{"compound": "CHCC(ads) → CH(ads) + C2(ads) on Al/Cu-terminated θ CuAl₂(101)", "method": "r²SCAN+rVV10//rev-vdW-DF2", "remark": "the same calculation in rev-vdW-DF2 missed its lab check; the surface itself rearranges", "intrinsic activation energy of the surface step, from the adsorbed reactant [eV]": 1.37}
{"compound": "SrTiO₃ in the amorphous state", "system": "reaction Sr-O + H2 → Sr-H + H-O of one molecule with one Sr-O bond, attack at Sr in 8-fold O coordination, breaking a typical 2.36 Å bond to O, which has 1 Ti and 3 Sr nearest neighbors and bond angles of 102°, 110° and 118° with that bond", "method": "r²SCAN on r²SCAN+rVV10 geometries", "remark": "barely checked against measurements; a learned potential made the glass; other bonds change too; probably about 0.2 eV too low, to judge by coupled cluster on molecules; the search is unsure in glasses with a metal; reducing the cations instead may be far more favourable; includes the molecule's move from another atom, where it may react more easily; the attacked bond doesn't fully break", "activation energy E_a from the lowest-energy pre-reaction state at the bond [eV]": 1.64}